DFT results

| Compound | Symmetry | Method | Result |
|---|---|---|---|
| GaMn | #198 | PBE | density 7.306 g/cc; mean distance to the closest neighbouring atom 2.549 Å; unit cell dimension a 4.839 Å; average distance from the Ga site to its 13 nearest neighbors 2.778 Å |
| AlIn₅N₃Sb₃ | #6 | PBE | density 5.622 g/cc; mean distance to the closest neighbouring atom 2.292 Å; unit cell dimension a 8.157 Å; lattice parameter b 3.365 Å; unit-cell parameter c 10.85 Å; conventional unit-cell parameter β 91.28 deg |